Computed values

We ran derived from perturbation theory for the dielectric response (r2SCAN) on FeOCl-type ZrNCl and found that its largest principal refractive index is 2.41 and its largest principal Born charge of Zr is 6.27 e.
When ZrNI in No. 15 is calculated with derived from perturbation theory for the dielectric response (r2SCAN), the largest principal refractive index is 2.61 and the largest principal Born charge of Zr is 6.69 e.
When RhNbO4 in I41md is calculated with derived from perturbation theory for the dielectric response (r2SCAN), the largest principal refractive index is 2.96 and the largest principal Born charge of Nb is 8.17 e.
When Pb2PoTe in No. 123 is calculated with derived from perturbation theory for the dielectric response (r2SCAN), the largest principal refractive index is 5.39 and the mean Born charge of Pb is 6.21 e.